Relaxed structures from a DFT study of an adlayer of atomic Cu on Al/Cu-terminated θ-CuAl2(101)

They can include metastable forms and reference structures, such as a clean host or a free molecule. Learned potentials proposed many of the starting structures, and made any amorphous part.

A slab (Al48Cu25), relaxed in rev-vdW-DF2 with the first 30 atoms held:
73
Lattice="12.0884 0 0 -3.0221 11.6434 0 0 0 22.5" pbc="T T F"
Al 3.979 2.763 6
Al 10.023 2.763 6
Al 0.957 6.644 6
Al 7.001 6.644 6
Al -2.065 10.525 6
Al 3.979 10.525 6
Cu 0 1.254 6.348
Cu 6.044 1.254 6.348
Cu 3.022 5.135 6.348
Cu 9.066 5.135 6.348
Cu 0 9.016 6.348
Cu 6.044 9.016 6.348
Al 0.957 3.626 6.696
Al 7.001 3.626 6.696
Al 3.979 7.507 6.696
Al 10.023 7.507 6.696
Al 0.957 11.388 6.696
Al 7.001 11.388 6.696
Al 2.065 1.235 7.896
Al 8.11 1.235 7.896
Al -0.957 5.116 7.896
Al 5.088 5.116 7.896
Al 2.065 8.997 7.896
Al 8.11 8.997 7.896
Cu 3.022 3.607 8.244
Cu 9.066 3.607 8.244
Cu 0 7.488 8.244
Cu 6.044 7.488 8.244
Cu 3.022 11.369 8.244
Cu 9.066 11.369 8.244
Al 5.069 2.078 8.591
Al 11.12 2.084 8.594
Al 2.053 5.962 8.601
Al 8.094 5.965 8.601
Al -0.976 9.847 8.595
Al 5.067 9.842 8.599
Al 0.976 3.575 9.766
Al 7.009 3.563 9.76
Al 10.025 7.445 9.762
Al 3.99 7.452 9.788
Al 0.976 11.308 9.788
Al 7.019 11.328 9.761
Cu 3.009 2.032 10.148
Cu 6.027 5.923 10.145
Cu 9.058 2.047 10.154
Cu -0.014 5.939 10.164
Cu 3.024 9.815 10.177
Cu 9.062 9.799 10.163
Al 1.031 8.316 10.303
Al 0.973 0.485 10.51
Al 7.013 0.5 10.504
Al 3.981 4.376 10.518
Al 10.046 4.371 10.499
Al 6.979 8.274 10.496
Al 5.045 2 11.642
Al 11.09 1.975 11.658
Al 2.026 5.866 11.696
Al 8.029 5.88 11.664
Al -1.033 9.737 11.72
Al 5.025 9.755 11.682
Cu 3.054 0.404 12.034
Cu 9.08 0.425 12.035
Cu 0.02 4.284 12.03
Cu 6.063 4.301 12.036
Cu 9.025 8.182 12.032
Cu 3.028 8.173 12.099
Al 1.669 2.5 12.345
Al 7.703 2.517 12.345
Al -1.464 6.339 12.374
Al 4.712 6.4 12.354
Al 1.608 10.198 12.42
Al 7.689 10.281 12.358
Cu 0.52 7.834 12.574

A slab (Al48Cu27), relaxed in rev-vdW-DF2 with the first 30 atoms held:
75
Lattice="12.0884 0 0 -3.0221 11.6434 0 0 0 22.5" pbc="T T F"
Al 3.979 2.763 6
Al 10.023 2.763 6
Al 0.957 6.644 6
Al 7.001 6.644 6
Al -2.065 10.525 6
Al 3.979 10.525 6
Cu 0 1.254 6.348
Cu 6.044 1.254 6.348
Cu 3.022 5.135 6.348
Cu 9.066 5.135 6.348
Cu 0 9.016 6.348
Cu 6.044 9.016 6.348
Al 0.957 3.626 6.696
Al 7.001 3.626 6.696
Al 3.979 7.507 6.696
Al 10.023 7.507 6.696
Al 0.957 11.388 6.696
Al 7.001 11.388 6.696
Al 2.065 1.235 7.896
Al 8.11 1.235 7.896
Al -0.957 5.116 7.896
Al 5.088 5.116 7.896
Al 2.065 8.997 7.896
Al 8.11 8.997 7.896
Cu 3.022 3.607 8.244
Cu 9.066 3.607 8.244
Cu 0 7.488 8.244
Cu 6.044 7.488 8.244
Cu 3.022 11.369 8.244
Cu 9.066 11.369 8.244
Al 5.072 2.079 8.623
Al 11.103 2.078 8.599
Al 2.036 5.959 8.6
Al 8.093 5.96 8.623
Al -0.973 9.841 8.623
Al 5.059 9.841 8.6
Al 0.965 3.536 9.802
Al 7.028 3.587 9.812
Al 3.987 7.417 9.802
Al 10.05 7.468 9.812
Al 0.984 11.349 9.812
Al 7.009 11.298 9.802
Cu 9.049 2.014 10.166
Cu 3.031 2.092 10.241
Cu -0.017 5.895 10.166
Cu 6.053 5.974 10.241
Cu 3.005 9.776 10.166
Cu 9.075 9.854 10.241
Al 1.071 0.569 10.287
Al 4.09 4.452 10.287
Al 7.112 8.335 10.287
Al 6.994 0.485 10.513
Al 10.015 4.366 10.513
Al 0.95 8.247 10.513
Al 11.002 1.983 11.72
Al 1.935 5.865 11.72
Al 4.957 9.746 11.72
Al 5.035 1.91 11.75
Al 8.056 5.79 11.75
Al -1.01 9.672 11.75
Cu 2.979 0.358 12.121
Cu 9.062 0.367 12.059
Cu -0.005 4.248 12.059
Cu 6 4.239 12.12
Cu 3.017 8.129 12.059
Cu 9.022 8.12 12.12
Al 7.721 2.487 12.373
Al -1.346 6.367 12.373
Al 1.677 10.249 12.373
Cu 3.387 3.798 12.459
Cu 6.409 7.678 12.459
Cu -2.658 11.56 12.459
Al 1.427 2.273 12.578
Al 4.448 6.154 12.578
Al 7.47 10.035 12.579

A slab (Al48Cu27), relaxed in rev-vdW-DF2 with the first 30 atoms held:
75
Lattice="12.0884 0 0 -3.0221 11.6434 0 0 0 22.5" pbc="T T F"
Al 3.979 2.763 6
Al 10.023 2.763 6
Al 0.957 6.644 6
Al 7.001 6.644 6
Al -2.065 10.525 6
Al 3.979 10.525 6
Cu 0 1.254 6.348
Cu 6.044 1.254 6.348
Cu 3.022 5.135 6.348
Cu 9.066 5.135 6.348
Cu 0 9.016 6.348
Cu 6.044 9.016 6.348
Al 0.957 3.626 6.696
Al 7.001 3.626 6.696
Al 3.979 7.507 6.696
Al 10.023 7.507 6.696
Al 0.957 11.388 6.696
Al 7.001 11.388 6.696
Al 2.065 1.235 7.896
Al 8.11 1.235 7.896
Al -0.957 5.116 7.896
Al 5.088 5.116 7.896
Al 2.065 8.997 7.896
Al 8.11 8.997 7.896
Cu 3.022 3.607 8.244
Cu 9.066 3.607 8.244
Cu 0 7.488 8.244
Cu 6.044 7.488 8.244
Cu 3.022 11.369 8.244
Cu 9.066 11.369 8.244
Al 5.072 2.08 8.602
Al 11.114 2.083 8.617
Al 2.058 5.97 8.613
Al 8.081 5.954 8.609
Al -0.972 9.85 8.606
Al 5.067 9.834 8.612
Al 0.977 3.583 9.771
Al 7.018 3.552 9.832
Al 10.031 7.448 9.767
Al 4.005 7.45 9.844
Al 0.976 11.315 9.803
Al 7.019 11.332 9.796
Cu 3.018 2.034 10.172
Cu 9.069 2.056 10.187
Cu 6.033 5.921 10.177
Cu 0.005 5.952 10.198
Cu 3.025 9.83 10.207
Cu 9.065 9.803 10.167
Al 7.078 0.565 10.3
Al 4.046 4.422 10.325
Al 1.045 8.332 10.303
Al 0.956 0.502 10.499
Al 10.018 4.397 10.483
Al 6.977 8.277 10.505
Al 11.034 1.965 11.712
Al 8 5.881 11.688
Al 5.034 9.733 11.728
Al 5 1.966 11.776
Al 1.988 5.814 11.801
Al -1.078 9.726 11.764
Cu 2.988 0.371 12.035
Cu -0.066 4.27 12.029
Cu 9.011 8.175 12.044
Cu 9.052 0.399 12.111
Cu 6.061 4.266 12.113
Cu 3.013 8.137 12.113
Al 7.642 2.4 12.443
Al 1.582 2.476 12.377
Al -1.514 6.313 12.403
Al 4.658 6.309 12.43
Al 7.712 10.284 12.366
Cu 6.514 0.019 12.541
Al 1.514 10.133 12.513
Cu 3.573 3.974 12.627
Cu 0.482 7.788 12.554

A slab (Al48Cu27), relaxed in rev-vdW-DF2 with the first 30 atoms held:
75
Lattice="12.0884 0 0 -3.0221 11.6434 0 0 0 22.5" pbc="T T F"
Al 3.979 2.763 6
Al 10.023 2.763 6
Al 0.957 6.644 6
Al 7.001 6.644 6
Al -2.065 10.525 6
Al 3.979 10.525 6
Cu 0 1.254 6.348
Cu 6.044 1.254 6.348
Cu 3.022 5.135 6.348
Cu 9.066 5.135 6.348
Cu 0 9.016 6.348
Cu 6.044 9.016 6.348
Al 0.957 3.626 6.696
Al 7.001 3.626 6.696
Al 3.979 7.507 6.696
Al 10.023 7.507 6.696
Al 0.957 11.388 6.696
Al 7.001 11.388 6.696
Al 2.065 1.235 7.896
Al 8.11 1.235 7.896
Al -0.957 5.116 7.896
Al 5.088 5.116 7.896
Al 2.065 8.997 7.896
Al 8.11 8.997 7.896
Cu 3.022 3.607 8.244
Cu 9.066 3.607 8.244
Cu 0 7.488 8.244
Cu 6.044 7.488 8.244
Cu 3.022 11.369 8.244
Cu 9.066 11.369 8.244
Al 5.075 2.08 8.607
Al 11.121 2.085 8.619
Al 2.05 5.964 8.614
Al 8.081 5.962 8.608
Al -0.976 9.845 8.595
Al 5.064 9.838 8.604
Al 0.968 3.588 9.801
Al 7.005 3.571 9.799
Al 4.004 7.434 9.827
Al 10.039 7.422 9.798
Al 0.983 11.319 9.799
Al 7.024 11.341 9.774
Cu 3.002 2.04 10.151
Cu 9.056 2.072 10.184
Cu 6.049 5.925 10.191
Cu 0.02 5.955 10.222
Cu 3.025 9.81 10.189
Cu 9.061 9.787 10.166
Al 4.025 4.438 10.327
Al 10.09 4.468 10.299
Al 1.027 8.339 10.295
Al 0.981 0.483 10.514
Al 7.025 0.489 10.502
Al 6.992 8.268 10.5
Al 4.99 1.999 11.711
Al 11.065 1.951 11.723
Al -1.051 9.737 11.723
Al 5.016 9.723 11.692
Al 1.97 5.826 11.835
Al 7.983 5.869 11.769
Cu 3.046 0.379 12.035
Cu 9.072 0.385 12.044
Cu 9.04 8.155 12.048
Cu -0.078 4.26 12.093
Cu 6.011 4.29 12.106
Cu 3 8.15 12.107
Al 7.571 2.387 12.409
Al 1.612 2.464 12.375
Al 4.643 6.341 12.438
Al 1.581 10.16 12.435
Al 7.695 10.256 12.362
Cu 9.516 3.907 12.546
Al -1.53 6.258 12.54
Cu 0.443 7.792 12.533
Cu 3.556 4.001 12.644

A slab (Al48Cu30), relaxed in rev-vdW-DF2 with the first 30 atoms held:
78
Lattice="12.0884 0 0 -3.0221 11.6434 0 0 0 22.5" pbc="T T F"
Al 3.979 2.763 6
Al 10.023 2.763 6
Al 0.957 6.644 6
Al 7.001 6.644 6
Al -2.065 10.525 6
Al 3.979 10.525 6
Cu 0 1.254 6.348
Cu 6.044 1.254 6.348
Cu 3.022 5.135 6.348
Cu 9.066 5.135 6.348
Cu 0 9.016 6.348
Cu 6.044 9.016 6.348
Al 0.957 3.626 6.696
Al 7.001 3.626 6.696
Al 3.979 7.507 6.696
Al 10.023 7.507 6.696
Al 0.957 11.388 6.696
Al 7.001 11.388 6.696
Al 2.065 1.235 7.896
Al 8.11 1.235 7.896
Al -0.957 5.116 7.896
Al 5.088 5.116 7.896
Al 2.065 8.997 7.896
Al 8.11 8.997 7.896
Cu 3.022 3.607 8.244
Cu 9.066 3.607 8.244
Cu 0 7.488 8.244
Cu 6.044 7.488 8.244
Cu 3.022 11.369 8.244
Cu 9.066 11.369 8.244
Al 8.044 5.978 8.457
Al 5.108 2.082 8.616
Al 11.111 2.059 8.602
Al 2.063 5.949 8.623
Al 5.071 9.829 8.625
Al -0.977 9.862 8.613
Al 10.127 7.487 9.796
Al 0.987 11.315 9.847
Al 7.055 11.29 9.829
Al 1.027 3.537 9.871
Al 7.125 3.591 9.9
Al 4.025 7.414 9.894
Cu 3.043 2.029 10.207
Cu 9.066 1.953 10.192
Cu 0.032 5.862 10.193
Cu 3.009 9.766 10.201
Cu 9.06 9.774 10.241
Al 1.074 0.497 10.322
Al 4.263 4.24 10.329
Cu 6.049 5.904 10.301
Al 7.266 8.063 10.343
Al 1.143 8.156 10.347
Al 7.151 0.361 10.441
Al 10.328 4.128 10.376
Cu 8.555 5.87 10.826
Al 5.101 1.953 11.701
Al -1.082 9.941 11.794
Cu 3.127 0.464 12.139
Cu 5.453 7.798 12.078
Cu 9.135 0.1 12.165
Cu 2.709 3.686 12.165
Cu 0.049 4.018 12.197
Cu 6.369 4.23 12.247
Al 1.605 5.914 12.195
Cu 9.319 8.125 12.201
Cu 8.649 11.481 12.157
Al 10.566 2.095 12.272
Cu 2.925 7.994 12.263
Al 4.439 9.995 12.293
Al 1.571 10.124 12.444
Al 7.641 2.041 12.536
Cu 8.922 4.131 12.512
Al -1.485 6.023 12.476
Cu 0.119 7.934 12.532
Al 4.302 5.733 12.602
Al 7.206 9.504 12.623
Al 1.139 1.831 12.72
Al 7.407 6.497 12.907

A slab (Al48Cu30), relaxed in rev-vdW-DF2 with the first 30 atoms held:
78
Lattice="12.0884 0 0 -3.0221 11.6434 0 0 0 22.5" pbc="T T F"
Al 3.979 2.763 6
Al 10.023 2.763 6
Al 0.957 6.644 6
Al 7.001 6.644 6
Al -2.065 10.525 6
Al 3.979 10.525 6
Cu 0 1.254 6.348
Cu 6.044 1.254 6.348
Cu 3.022 5.135 6.348
Cu 9.066 5.135 6.348
Cu 0 9.016 6.348
Cu 6.044 9.016 6.348
Al 0.957 3.626 6.696
Al 7.001 3.626 6.696
Al 3.979 7.507 6.696
Al 10.023 7.507 6.696
Al 0.957 11.388 6.696
Al 7.001 11.388 6.696
Al 2.065 1.235 7.896
Al 8.11 1.235 7.896
Al -0.957 5.116 7.896
Al 5.088 5.116 7.896
Al 2.065 8.997 7.896
Al 8.11 8.997 7.896
Cu 3.022 3.607 8.244
Cu 9.066 3.607 8.244
Cu 0 7.488 8.244
Cu 6.044 7.488 8.244
Cu 3.022 11.369 8.244
Cu 9.066 11.369 8.244
Al 5.063 2.081 8.626
Al 11.107 2.081 8.626
Al 2.041 5.962 8.626
Al 8.085 5.962 8.626
Al -0.981 9.843 8.626
Al 5.063 9.843 8.626
Al 0.984 3.564 9.857
Al 7.028 3.564 9.857
Al 4.006 7.445 9.857
Al 10.05 7.445 9.857
Al 0.984 11.326 9.857
Al 7.028 11.326 9.857
Cu 3.036 2.062 10.247
Cu 9.08 2.062 10.247
Cu 0.014 5.943 10.247
Cu 6.058 5.943 10.247
Cu 3.036 9.824 10.247
Cu 9.081 9.824 10.247
Al 1.029 0.572 10.312
Al 7.073 0.573 10.312
Al 4.051 4.453 10.312
Al 10.095 4.454 10.312
Al 1.029 8.335 10.312
Al 7.073 8.335 10.312
Al 4.939 1.907 11.868
Al 10.984 1.907 11.868
Al 1.917 5.788 11.868
Al 7.961 5.788 11.869
Al -1.105 9.668 11.869
Al 4.939 9.67 11.868
Cu 2.937 0.318 12.12
Cu 8.98 0.319 12.12
Cu -0.085 4.2 12.12
Cu 5.958 4.2 12.12
Cu 2.937 8.081 12.12
Cu 8.98 8.081 12.12
Al 1.489 2.32 12.562
Al 7.533 2.321 12.562
Cu 3.436 3.87 12.559
Cu 9.481 3.87 12.56
Al -1.533 6.202 12.562
Al 4.511 6.202 12.562
Cu 0.415 7.751 12.56
Cu 6.458 7.751 12.56
Al 1.489 10.083 12.562
Al 7.533 10.083 12.562
Cu -2.607 11.632 12.56
Cu 3.436 11.633 12.56

A slab (Al48Cu30), relaxed in rev-vdW-DF2 with the first 30 atoms held:
78
Lattice="12.0884 0 0 -3.0221 11.6434 0 0 0 22.5" pbc="T T F"
Al 3.979 2.763 6
Al 10.023 2.763 6
Al 0.957 6.644 6
Al 7.001 6.644 6
Al -2.065 10.525 6
Al 3.979 10.525 6
Cu 0 1.254 6.348
Cu 6.044 1.254 6.348
Cu 3.022 5.135 6.348
Cu 9.066 5.135 6.348
Cu 0 9.016 6.348
Cu 6.044 9.016 6.348
Al 0.957 3.626 6.696
Al 7.001 3.626 6.696
Al 3.979 7.507 6.696
Al 10.023 7.507 6.696
Al 0.957 11.388 6.696
Al 7.001 11.388 6.696
Al 2.065 1.235 7.896
Al 8.11 1.235 7.896
Al -0.957 5.116 7.896
Al 5.088 5.116 7.896
Al 2.065 8.997 7.896
Al 8.11 8.997 7.896
Cu 3.022 3.607 8.244
Cu 9.066 3.607 8.244
Cu 0 7.488 8.244
Cu 6.044 7.488 8.244
Cu 3.022 11.369 8.244
Cu 9.066 11.369 8.244
Al 8.08 6 8.446
Al 5.07 2.073 8.625
Al 11.12 2.066 8.619
Al 2.075 5.966 8.609
Al -0.971 9.841 8.633
Al 5.094 9.868 8.619
Al 1.004 3.556 9.821
Al 4.03 7.461 9.793
Al 7.034 11.31 9.847
Al 7.087 3.552 9.851
Al 10.122 7.451 9.94
Al 1.019 11.274 9.923
Cu 2.997 1.993 10.172
Cu 9.106 2.029 10.227
Cu 0.078 5.935 10.198
Cu 6.009 5.867 10.173
Cu 3.08 9.802 10.213
Cu 9.05 9.754 10.175
Al 7.101 0.554 10.327
Al 10.29 4.285 10.342
Al 1.148 8.231 10.34
Al 1.056 0.447 10.377
Al 7.169 8.121 10.407
Al 4.069 4.309 10.502
Cu 8.385 5.833 10.828
Al 2.099 5.91 11.73
Al 4.794 2.009 11.831
Al 11.095 2.108 11.829
Al 5.025 9.931 11.809
Cu 6.117 4.102 12.113
Cu 0.139 4.361 12.126
Cu 3.168 8.195 12.137
Al -1.437 9.801 12.116
Cu 3.029 0.241 12.218
Cu 9.209 0.469 12.158
Cu 8.66 3.74 12.194
Cu -0.335 7.564 12.189
Cu 2.757 11.414 12.229
Cu 8.972 7.915 12.279
Al 1.728 2.459 12.413
Al 4.737 6.263 12.395
Al 7.764 10.19 12.459
Cu 0.452 0.311 12.741
Al 10.203 5.722 12.729
Al 1.17 9.627 12.727
Al 7.247 1.83 12.828
Cu 6.399 8.108 12.775
Al 7.464 5.921 13.165

A slab (Al48Cu33), relaxed in rev-vdW-DF2 with the first 30 atoms held:
81
Lattice="12.0884 0 0 -3.0221 11.6434 0 0 0 22.5" pbc="T T F"
Al 3.979 2.763 6
Al 10.023 2.763 6
Al 0.957 6.644 6
Al 7.001 6.644 6
Al -2.065 10.525 6
Al 3.979 10.525 6
Cu 0 1.254 6.348
Cu 6.044 1.254 6.348
Cu 3.022 5.135 6.348
Cu 9.066 5.135 6.348
Cu 0 9.016 6.348
Cu 6.044 9.016 6.348
Al 0.957 3.626 6.696
Al 7.001 3.626 6.696
Al 3.979 7.507 6.696
Al 10.023 7.507 6.696
Al 0.957 11.388 6.696
Al 7.001 11.388 6.696
Al 2.065 1.235 7.896
Al 8.11 1.235 7.896
Al -0.957 5.116 7.896
Al 5.088 5.116 7.896
Al 2.065 8.997 7.896
Al 8.11 8.997 7.896
Cu 3.022 3.607 8.244
Cu 9.066 3.607 8.244
Cu 0 7.488 8.244
Cu 6.044 7.488 8.244
Cu 3.022 11.369 8.244
Cu 9.066 11.369 8.244
Al 11.062 2.099 8.431
Al 4.987 9.824 8.433
Al 8.046 5.967 8.476
Al 5.128 2.116 8.626
Al 2.029 5.931 8.591
Al -0.932 9.86 8.604
Al 10.125 7.458 9.811
Al 7.08 3.572 9.917
Al 4.046 7.418 9.947
Al 1.072 11.324 9.852
Al 7.128 11.336 9.886
Al 1.081 3.57 9.952
Cu 3.159 2.03 10.232
Cu -0.017 5.853 10.195
Cu 9.038 1.944 10.254
Al 4.031 4.382 10.302
Cu 5.997 5.87 10.291
Al 1.269 8.014 10.347
Cu 3.012 9.74 10.289
Cu 9.166 9.763 10.266
Al 7.287 0.243 10.381
Al 1.337 0.309 10.352
Al 10.315 4.082 10.426
Al 7.384 7.971 10.403
Cu 11.523 1.84 10.772
Cu 5.531 9.606 10.764
Cu 8.497 5.752 10.881
Cu 3.319 0.506 12.207
Al 4.886 2.519 12.206
Cu 2.565 3.594 12.22
Cu 9.394 8.137 12.2
Cu 8.527 11.431 12.219
Cu 6.507 4.439 12.322
Al 1.431 5.794 12.284
Cu 5.429 7.617 12.265
Cu 2.888 7.783 12.332
Al -1.258 10.158 12.329
Cu -0.104 3.843 12.377
Cu -0.062 7.945 12.41
Cu 5.934 11.614 12.361
Cu 5.919 0.27 12.479
Al 7.568 2.138 12.474
Al -1.487 5.978 12.516
Al 1.464 9.917 12.481
Cu 9.011 4.137 12.73
Al 4.201 5.527 12.719
Al 1.117 1.635 12.785
Al 7.204 9.4 12.754
Al 10.29 1.996 12.92
Al 4.206 9.819 12.895
Al 7.599 6.575 13.06

A slab (Al48Cu33), relaxed in rev-vdW-DF2 with the first 30 atoms held:
81
Lattice="12.0884 0 0 -3.0221 11.6434 0 0 0 22.5" pbc="T T F"
Al 3.979 2.763 6
Al 10.023 2.763 6
Al 0.957 6.644 6
Al 7.001 6.644 6
Al -2.065 10.525 6
Al 3.979 10.525 6
Cu 0 1.254 6.348
Cu 6.044 1.254 6.348
Cu 3.022 5.135 6.348
Cu 9.066 5.135 6.348
Cu 0 9.016 6.348
Cu 6.044 9.016 6.348
Al 0.957 3.626 6.696
Al 7.001 3.626 6.696
Al 3.979 7.507 6.696
Al 10.023 7.507 6.696
Al 0.957 11.388 6.696
Al 7.001 11.388 6.696
Al 2.065 1.235 7.896
Al 8.11 1.235 7.896
Al -0.957 5.116 7.896
Al 5.088 5.116 7.896
Al 2.065 8.997 7.896
Al 8.11 8.997 7.896
Cu 3.022 3.607 8.244
Cu 9.066 3.607 8.244
Cu 0 7.488 8.244
Cu 6.044 7.488 8.244
Cu 3.022 11.369 8.244
Cu 9.066 11.369 8.244
Al 5.02 2.104 8.43
Al -1.061 9.81 8.442
Al 5.043 9.889 8.418
Al 2.02 5.948 8.517
Al 11.166 2.12 8.616
Al 8.094 5.941 8.591
Al 1.053 3.56 9.921
Al 7.121 3.56 9.927
Al 4.118 7.458 9.881
Al 1.067 11.347 9.887
Al 7.18 11.361 9.868
Al 10.119 7.444 10.057
Cu 9.147 1.991 10.228
Cu 6.048 5.809 10.184
Al 1.269 0.245 10.349
Cu 2.998 1.966 10.277
Al 10.162 4.321 10.347
Cu -0.028 5.874 10.263
Cu 3.056 9.749 10.282
Cu 9.076 9.732 10.34
Al 7.388 0.217 10.4
Al 4.261 4.109 10.393
Al 7.352 7.924 10.389
Al 1.327 7.993 10.36
Cu 5.554 9.633 10.742
Cu 5.494 1.818 10.766
Cu -0.514 9.576 10.78
Cu 2.43 5.83 10.991
Al 10.924 2.297 12.017
Cu 9.3 0.381 12.225
Cu 8.633 3.608 12.206
Cu 0.327 4.335 12.263
Al 7.407 5.75 12.349
Cu 3.285 8.081 12.264
Cu 2.368 11.453 12.262
Cu 11.974 0.088 12.377
Cu 5.934 3.769 12.385
Cu 8.777 7.759 12.439
Al 1.452 2.039 12.529
Cu 2.908 3.995 12.539
Al 4.517 5.88 12.528
Cu 5.884 7.889 12.487
Cu -0.241 11.516 12.474
Al 10.34 5.861 12.555
Al 7.411 9.842 12.589
Al 1.103 9.387 12.744
Al 7.172 1.604 12.78
Al 4.179 1.929 12.891
Al 1.008 6.668 12.86
Al -1.837 9.605 12.895
Al 4.478 10.255 12.887

A slab (Al48Cu36), relaxed in rev-vdW-DF2 with the first 30 atoms held:
84
Lattice="12.0884 0 0 -3.0221 11.6434 0 0 0 22.5" pbc="T T F"
Al 3.979 2.763 6
Al 10.023 2.763 6
Al 0.957 6.644 6
Al 7.001 6.644 6
Al -2.065 10.525 6
Al 3.979 10.525 6
Cu 0 1.254 6.348
Cu 6.044 1.254 6.348
Cu 3.022 5.135 6.348
Cu 9.066 5.135 6.348
Cu 0 9.016 6.348
Cu 6.044 9.016 6.348
Al 0.957 3.626 6.696
Al 7.001 3.626 6.696
Al 3.979 7.507 6.696
Al 10.023 7.507 6.696
Al 0.957 11.388 6.696
Al 7.001 11.388 6.696
Al 2.065 1.235 7.896
Al 8.11 1.235 7.896
Al -0.957 5.116 7.896
Al 5.088 5.116 7.896
Al 2.065 8.997 7.896
Al 8.11 8.997 7.896
Cu 3.022 3.607 8.244
Cu 9.066 3.607 8.244
Cu 0 7.488 8.244
Cu 6.044 7.488 8.244
Cu 3.022 11.369 8.244
Cu 9.066 11.369 8.244
Al 2 5.984 8.432
Al 8.103 6.024 8.434
Al 4.837 9.703 8.426
Al 5.04 2.11 8.465
Al 11.167 2.202 8.484
Al -0.955 9.933 8.537
Al 6.875 11.268 9.284
Al 1.087 11.358 9.834
Al 7.154 3.563 9.876
Al 4.129 7.432 9.94
Al -1.942 7.552 9.883
Al 1.072 3.608 10.004
Cu 9.171 1.914 10.222
Cu 6.068 5.846 10.207
Cu 2.865 1.917 10.317
Cu -0.011 5.872 10.273
Cu 3.071 9.72 10.345
Cu 8.943 9.896 10.273
Al 4.36 4.032 10.41
Al 1.228 8.05 10.444
Al 0.373 0.82 10.45
Al 10.425 4.022 10.509
Al 7.445 7.929 10.472
Al 7.466 0.158 10.645
Cu 5.551 1.808 10.836
Cu 2.503 5.738 10.766
Cu 8.562 5.697 10.783
Cu 5.624 9.579 10.765
Al -0.854 10.117 11.243
Cu 7.148 11.572 11.554
Cu 3.726 0.667 12.276
Cu 2.488 3.761 12.312
Cu 6.551 4.607 12.319
Cu 5.617 7.547 12.319
Cu 2.96 7.782 12.334
Cu 9.533 8.525 12.375
Cu -0.079 3.934 12.538
Al -1.486 6.191 12.533
Al 7.574 2.328 12.606
Al 1.65 9.979 12.63
Cu -2.865 11.132 12.641
Al 10.44 2.029 12.697
Cu 9.127 4.236 12.73
Al 4.213 5.573 12.708
Cu -0.018 8.181 12.66
Cu 6.12 0.363 12.908
Al 1.377 1.646 12.879
Al 1.236 6.006 12.91
Al 7.212 9.463 12.901
Al 4.756 2.827 13.034
Al 4.348 9.737 12.971
Al 7.901 6.647 13.061
Cu 8.6 0.172 13.306
Cu -0.65 10.711 13.529

A slab (Al48Cu36), relaxed in rev-vdW-DF2 with the first 30 atoms held:
84
Lattice="12.0884 0 0 -3.0221 11.6434 0 0 0 22.5" pbc="T T F"
Al 3.979 2.763 6
Al 10.023 2.763 6
Al 0.957 6.644 6
Al 7.001 6.644 6
Al -2.065 10.525 6
Al 3.979 10.525 6
Cu 0 1.254 6.348
Cu 6.044 1.254 6.348
Cu 3.022 5.135 6.348
Cu 9.066 5.135 6.348
Cu 0 9.016 6.348
Cu 6.044 9.016 6.348
Al 0.957 3.626 6.696
Al 7.001 3.626 6.696
Al 3.979 7.507 6.696
Al 10.023 7.507 6.696
Al 0.957 11.388 6.696
Al 7.001 11.388 6.696
Al 2.065 1.235 7.896
Al 8.11 1.235 7.896
Al -0.957 5.116 7.896
Al 5.088 5.116 7.896
Al 2.065 8.997 7.896
Al 8.11 8.997 7.896
Cu 3.022 3.607 8.244
Cu 9.066 3.607 8.244
Cu 0 7.488 8.244
Cu 6.044 7.488 8.244
Cu 3.022 11.369 8.244
Cu 9.066 11.369 8.244
Al 1.999 5.971 8.442
Al 4.981 9.823 8.448
Al 5.095 2.148 8.478
Al 8.079 6.013 8.459
Al -0.917 9.929 8.475
Al 11.14 2.108 8.552
Al 10.097 7.449 9.773
Al 7.039 11.297 9.751
Al 7.133 3.661 9.866
Al 1.097 11.401 9.909
Al 1.026 3.547 9.994
Al 4.087 7.502 9.958
Cu 9.087 9.78 10.144
Cu 3.042 2.048 10.217
Cu 9.028 1.959 10.159
Cu 6.031 5.946 10.224
Cu -0.017 5.825 10.269
Cu 2.99 9.734 10.307
Al 1.201 0.44 10.373
Al 4.332 4.171 10.423
Al 7.304 8.082 10.437
Al 7.255 0.25 10.504
Al 10.208 4.196 10.51
Al 1.255 7.979 10.462
Cu 2.461 5.756 10.803
Cu 5.465 9.698 10.828
Cu 5.506 2.001 10.899
Cu 8.446 5.891 10.882
Al -0.771 9.688 11.138
Al 11.158 1.777 11.345
Cu 9.21 0.208 12.234
Cu 3.514 0.809 12.29
Cu 2.417 3.725 12.304
Cu 6.405 4.562 12.256
Cu 9.432 8.514 12.336
Cu 8.836 11.247 12.308
Cu 5.382 7.753 12.393
Al 7.627 2.307 12.526
Cu -0.189 3.92 12.465
Cu 2.829 7.9 12.473
Al -1.546 6.207 12.559
Al 4.133 5.655 12.742
Al 1.516 10.116 12.691
Cu 5.951 0.512 12.839
Cu 0.029 8.136 12.813
Al 7.137 9.537 12.817
Cu 8.829 4.492 12.876
Al 1.188 5.954 12.923
Al 4.237 10.053 12.927
Al 1.216 1.643 12.998
Al 4.697 2.883 13.108
Al 7.608 6.757 13.062
Cu 9.992 2.427 13.313
Cu -1.007 10.755 13.254
